First-principles data

rhombohedral ScSbS3 in R3c, No. 161 was studied in r2SCANh, where its calculated minimum direct band gap equals 2.36 eV, its calculated Eg (with SOC) equals 2.24 eV, its density equals 3.53 g/cm^3 and its formation energy ΔEcp relative to the most competing phases equals 62 meV per atom.
rhombohedral LiTaO2 in R3m, No. 160 was studied in DFT (r2SCAN), where its calculated minimum direct band gap equals 2.18 eV.
Within DFT (r2SCAN), monoclinic Fr2GeO3 in C2/m, No. 12 is found to have a calculated minimum direct band gap of 3.61 eV.
Within r2SCANh, monoclinic SrPbCu4O4 in P2_1/c, No. 14 is found to have a calculated minimum direct band gap of 2.19 eV, a calculated Eg (with SOC) of 2.09 eV, a density of 6.62 g/cm^3 and a formation energy ΔEcp relative to the most competing phases of 45 meV per atom.
Within hybrid DFT (HSE06), WON in P21/c is found to have a calculated minimum direct band gap of 1.43 eV and a calculated Eg (with SOC) of 0.78 eV.
Within hybrid DFT (HSE06), monoclinic La2(SO4)(SeO3)2 in C2/c, No. 15 is found to have a calculated minimum direct band gap of 5.56 eV.
orthorhombic BaCdZnAs2 in Pnma, No. 62 was studied in HSE06+D3, where its calculated minimum direct band gap equals 1.01 eV, its density equals 6.46 g/cm^3 and its formation energy ΔEcp relative to the most competing phases equals 21 meV per atom.
Within r2SCAN+rVV10, rhombohedral platinum disulphide in R-3m, No. 166 is found to have a calculated minimum direct band gap of 1.35 eV.
Within hybrid DFT (HSE06), Te3Se3 in R-3 is found to have a calculated minimum direct band gap of 1.52 eV and a calculated Eg (with SOC) of 1.43 eV. Experimentally, Se0.5Te0.5 (alloy, P3121) has an optical gap of 0.75 eV (approximate, nominal composition, optical absorption).
Within hybrid DFT (HSE06), cubic Cs2PaUO6 in Fm-3m, No. 225 is found to have a calculated minimum direct band gap of 3.83 eV.
Within hybrid DFT (HSE06), Sc2Se3 in Fddd is found to have a calculated minimum direct band gap of 1.48 eV. Experimentally, it has a band gap of 2.13 eV.
triclinic Tl2Ag2HgZn3As4Se12 in P1, No. 1 was studied in hybrid DFT (HSE06), where its calculated minimum direct band gap equals 2.19 eV.
Th3Sb4 in I-43d was studied in r2SCANh, where its calculated minimum direct band gap equals 0.76 eV, its density equals 9.32 g/cm^3 and its formation energy ΔEcp relative to the most competing phases equals -104 meV per atom.
Within hybrid DFT (HSE06), tetragonal CaCuSF in P4/nmm, No. 129 is found to have a calculated minimum direct band gap of 2.91 eV.
Within hybrid DFT (HSE06), wurtzite Ge0.5Si0.5 in P6_3mc, No. 186 is found to have a calculated minimum direct band gap of 1.10 eV.
orthorhombic Y2ZrO5 in Cmcm, No. 63 was studied in r2SCAN0, where its calculated minimum direct band gap equals 6.92 eV and its density equals 4.69 g/cm^3.